DFT results

| Formula | Case | Method | Remark | Infrared intensity (per cell, field normal to the surface) [km/mol] |
|---|---|---|---|---|
| Si (001) (2×1 phase, H-capped elsewhere) | band of the umbrella of CH3 bonded to Ge (one mode per cell) at the reacting site after the step SiH3CH3(g) → SiH3* + CH3* (at neighbouring atoms of two dimers in one row (bare Ge and bare Ge)), slab model with a cell area of 2.4 nm² | r2SCAN+rVV10 | not checked against measurements; this method's intensities are noisy on Si and Ge, and weak ones by twofold or more; the product may have lower forms | 2.7 |
| amorphous SiO2 with 4.1 OH per nm² | band of the symmetric N-C stretch of CH3 bonded to N (mixed with the rock of CH3 bonded to N; one mode per cell) at the reacting site after the step O-H* + O-Hf(C5H5)(NMe2)2* → (O)2Hf(C5H5)(NMe2)* + HNMe2 (earlier: HfCp(NMe2)3 binds at O-H and loses NMe2 as HNMe2), 1.5 nm² cell | r2SCAN+rVV10 | not checked against measurements; one small patch, and a learned potential made the glass; the product may have lower forms | 23 |